Simulation summary

crystal	symmetry	theory	equilibrium volume predicted by a machine-learned interatomic potential [Å³/atom]	MLIP formation energy (MLIP-relaxed structures) [eV/atom]	ML-potential decomposition energy (negative if stable, all structures relaxed with the same potential) [meV per atom]
Y2Te3 (diyttrium tritelluride)	Immm	the learned potential PET-MAD, at its own relaxed structure and not DFT's	35.75	-1.688	31
Nb2InSn2	Pmma	the learned potential PET-MAD, at its own relaxed structure and not DFT's	21.78	0.050	205
In3O5	C2/c	the learned potential PET-MAD, at its own relaxed structure and not DFT's	12.31	-1.618	122
Ag2RhHfO5	P2_1	the learned potential PET-MAD, at its own relaxed structure and not DFT's	12.77	-1.562	74
YGaO2	Cmc2_1	the learned potential PET-MAD, at its own relaxed structure and not DFT's	15.01	-2.759	133
SrY2ZnO5	Cmc21	the learned potential PET-MAD, at its own relaxed structure and not DFT's	14.21	-3.135	74
Ta2Ge	P4/nmm	the learned potential PET-MAD, at its own relaxed structure and not DFT's	16.95	-0.281	103
Y2C3 (diyttrium tricarbide)	C2/m	the learned potential PET-MAD, at its own relaxed structure and not DFT's	13.95	-0.362	111